Ca2 Pt1 Rh1 Si2 in P21/m
functional: PBEsol
volume: 19.3 Å³/atom

K2 Mg1 S3 Se1 Zr1 in Pm
functional: PET-MAD-S 1.6 (machine-learned potential)
volume: 23.8 Å³/atom

Cd1 Mg1 Te2 in C2/m
functional: r2SCAN
volume: 27.3 Å³/atom

Mo1 Pt4 in I4/m
functional: r2SCAN
volume: 15.2 Å³/atom